| Formula | System | Functional | Remark | Mean Ti–X distance (X = bonded atom) [angstrom] | Smallest nearest-neighbor distance around Ti [angstrom] | Effective coordination number of Ti | Largest Ti displacement magnitude u_max from ideal positions [angstrom] | Mean Mg–X distance (X = bonded atom) [angstrom] | Smallest nearest-neighbor distance around Mg [angstrom] |
|---|---|---|---|---|---|---|---|---|---|
| rutile TiO2 with 2 Mg for Ti and 4 Ta for Ti in 12 formula units | lowest arrangement found, stress-free, space group Cmmm | r2SCAN+rVV10 | not checked against measurements | 1.953 | 1.880 | 5.8 | 0.09 | 2.069 | 2.048 |